Compound  System  Functional  Remark  A_iso(¹³C) [MHz]  ¹³C anisotropic hyperfine parameter b (A∥ = a + 2b) [MHz]
4H-SiC  silicon vacancy paired with phosphorus substituting for silicon, 4H polytype, charge 0, spin 3/2, on the hexagonal site of Si and the quasi-cubic site of Si, about Cs symmetry, nucleus: C with 3 Si at 1.84 Å, 3.38 Å from the atom with the most spin, mean of 2 alike  r²SCAN on HSE06 geometries  in a test radical the isotropic part was over 25% off the all-electron value  57.5  19.3